DFT results

At the r²SCAN level, the (20-21)[1-210] symmetric tilt grain boundary in hcp Ti (remark: this method missed its lab check) shows a grain boundary energy of 0.504 J m⁻² and an interfacial excess volume per unit area of -0.04 Å.
According to r²SCAN, the Σ29 (730)[001] symmetric tilt grain boundary in bcc Nb (remark: this method missed its lab check; may depend on the cell's size) has a grain boundary energy of 1.238 J m⁻² and an interfacial excess volume per unit area of 0.26 Å.
At the GGA-PBEsol level, the asymmetric 52.2° grain boundary (3 -4 0)/(2 -11 10) (Σ75) in fcc Rh (remark: not checked against measurements) shows a grain boundary energy of 1.69 J m⁻².
At the r²SCAN level, the asymmetric 61.9° grain boundary (1 -5 5)/(-7 -1 1) (Σ17) in fluorite CoSi2 (remark: not checked against measurements; may depend on the cell's size) shows a grain boundary energy of 1.13 J m⁻².
According to r²SCAN, the Σ3(77-8)/(-1-14)[1-10] asymmetric tilt GB in bcc Ta (remark: this method missed its lab check) has a grain boundary energy of 0.532 J m⁻² and an interfacial excess volume per unit area of 0.05 Å.
According to RPBE, the (10-14) twin boundary of WC (WC structure) (remark: not checked against measurements) has a grain boundary energy of 3.012 J m⁻².
According to r²SCAN, the [1-100] symmetric tilt grain boundary with boundary plane (11-23) in hcp Ru (remark: this method missed its lab check) has a grain boundary energy of 1.886 J m⁻² and an interfacial excess volume per unit area of 0.29 Å.
At the GGA-PBEsol level, the asymmetric 73° grain boundary (4 -1 -3)/(-2 1 15) in D023 Al3Zr (remark: not checked against measurements) shows a grain boundary energy of 1.23 J m⁻².
At the RPBE level, fcc Au Σ3 (441)/(225) [1-10] asymmetric tilt grain boundary (remark: the same calculation in r2SCAN missed its lab check; sensitive to the k-points) shows a grain boundary energy of 0.126 J m⁻².
At the RPBE level, the (413) twin boundary in MoSi2 with the C11b structure (remark: not checked against measurements) shows a grain boundary energy of 1.985 J m⁻².
At the r²SCAN level, the Σ5 (210)[001] symmetric tilt grain boundary in CsCl-type RhAl (remark: not checked against measurements) shows a grain boundary energy of 1.694 J m⁻² and an interfacial excess volume per unit area of 0.42 Å.
According to GGA-PBEsol, the Σ17 (410)[001] symmetric tilt grain boundary in L12 Al3Sc (remark: not checked against measurements) has a grain boundary energy of 0.907 J m⁻².
According to HSE, the Σ7 (111) twist grain boundary in rock-salt MgO (remark: not checked against measurements) has a grain boundary energy of 1.463 J m⁻².
At the RPBE level, the Σ53 (950)[001] symmetric tilt grain boundary in fcc Cu (remark: the same calculation in r2SCAN missed its lab check) shows a grain boundary energy of 0.806 J m⁻².
According to r²SCAN, the Σ31 (7-32)[11-2] symmetric tilt grain boundary in diamond-cubic Si (remark: not checked against measurements; may depend on the cell's size) has a grain boundary energy of 0.806 J m⁻² and a grain boundary excess volume per unit area of 0.20 Å.
According to r²SCAN, the Σ3 (110)/(114)[1-10] asymmetric tilt grain boundary in fcc Al (remark: this method missed its lab check) has a grain boundary energy of 0.368 J m⁻² and an interfacial excess volume per unit area of 0.24 Å.
According to r²SCAN, Ag (fcc) Σ=3 symmetric tilt GB, GB plane (111), rotation axis [1-10] (remark: this method missed its lab check; sensitive to the k-points) has a grain boundary energy of 0.007 J m⁻² and a grain boundary excess volume per unit area of 0.01 Å.
According to RPBE, the Σ49 (9-14)[11-2] symmetric tilt grain boundary in bcc W (remark: the same calculation in r2SCAN missed its lab check) has a grain boundary energy of 2.668 J m⁻².
According to GGA-PBEsol, the (221)[1-10] symmetric tilt grain boundary in β-Sn (remark: the same calculation in r2SCAN missed its lab check; the boundary is a wide layer) has a grain boundary energy of 0.346 J m⁻².
According to RPBE, the Σ39 (752)[-111] symmetric tilt grain boundary in fcc Ir (remark: the same calculation in r2SCAN missed its lab check) has a grain boundary energy of 1.670 J m⁻².
At the GGA-PBEsol level, the (111) twin boundary of monoclinic HfO2 (remark: not checked against measurements) shows a grain boundary energy of 1.006 J m⁻².
At the r²SCAN level, the asymmetric 42° grain boundary (1 0 0)/(3 2 0) in δ-Ni2Si (remark: not checked against measurements; may depend on the cell's size) shows a grain boundary energy of 1.03 J m⁻².
According to GGA-PBEsol, a (221) twin boundary in NiSi with the MnP structure (remark: not checked against measurements; a lower structure may exist) has a grain boundary energy of 1.133 J m⁻².
According to r²SCAN, the asymmetric (-1 3 -1)/(-2 0 1) interface between two C54 TiSi2 grains misoriented by 67° (with a the shortest axis and c the longest) (remark: not checked against measurements) has a grain boundary energy of 1.24 J m⁻².